First-principles data

1. Nb₂WSi₃C₆ (#156): PET-OMat-S (machine-learned potential) shear modulus (Hill average) 75.64 GPa, Young's modulus (Hill average) 201.0 GPa, elastic constant C11 318.7 GPa, elastic constant C12 122.1 GPa, elastic constant C13 124.0 GPa, elastic constant C33 386.1 GPa
2. CsPdO₆Br (#149), fixed CsPdO₆I cell: r2SCAN shear modulus (Hill average) 24.57 GPa, Young's modulus (Hill average) 61.94 GPa, elastic constant C11 130.7 GPa, elastic constant C12 45.94 GPa, elastic constant C13 10.47 GPa
3. Rh₃Co₄Ag (#25): SevenNet-0 (machine-learned potential) shear modulus (Hill average) 30.31 GPa, Young's modulus (Hill average) 85.88 GPa, Poisson's ratio (Hill average) 0.417, longitudinal speed of sound in a polycrystal 4.546 km/s, transverse speed of sound in a polycrystal 1.716 km/s, elastic Debye temperature 245.6 K
4. MgTa2S4 (Imm2), at 4 GPa: PBEsol shear modulus (Hill average) 37.44 GPa, Young's modulus (Hill average) 101.4 GPa, Poisson's ratio (Hill average) 0.354, longitudinal speed of sound in a polycrystal 4.846 km/s, transverse speed of sound in a polycrystal 2.302 km/s, elastic Debye temperature 298.3 K
5. ScCoCuSn (F-43m): PET-OMat-S (machine-learned potential) shear modulus (Hill average) 42.42 GPa, Young's modulus (Hill average) 113.5 GPa, elastic constant C11 143.9 GPa, elastic constant C12 102.7 GPa, elastic constant C44 68.47 GPa, Poisson's ratio (Hill average) 0.338
6. KLuTe₂ (#166), fixed KGdTe₂ cell: MACE-MPA-0 (machine-learned potential) shear modulus (Hill average) 13.14 GPa, Young's modulus (Hill average) 32.48 GPa, elastic constant C11 44.18 GPa, elastic constant C12 10.60 GPa, elastic constant C13 10.78 GPa, elastic constant C33 33.13 GPa
7. Nb₄W₅ (#12): PET-OMat-S (machine-learned potential) shear modulus (Hill average) 73.57 GPa, Young's modulus (Hill average) 199.7 GPa, Poisson's ratio (Hill average) 0.357, longitudinal speed of sound in a polycrystal 4.861 km/s, transverse speed of sound in a polycrystal 2.293 km/s, elastic Debye temperature 298.6 K
8. Zn4SeSTe2 (Ama2): Stillinger-Weber (force field) shear modulus (Hill average) 33.93 GPa, Young's modulus (Hill average) 89.83 GPa, highest zone-centre vibration of the computed cell 416.4 cm⁻¹, energy relative to the I-4 order 7.133 meV/atom, Poisson's ratio (Hill average) 0.324, longitudinal speed of sound in a polycrystal 4.986 km/s